Task: estimate the r²SCAN+rVV10 result for a 2-atom Pd cluster on α-cristobalite SiO2(101) with 4.9 single silanols per nm² (unreacted with the surface) (remark: this method missed its lab check).
Answer: energy of the heaped or upright form less the flat-lying form 0.82 eV

Q: What does r²SCAN+rVV10 give for Sn_3/NH-TiN(111) (full NH layer on the next N sites) (before reaction with the surface) (remark: this method missed its lab check; an idealized termination)?
A: The energy of the heaped or upright form less the flat-lying form is 0.17 eV.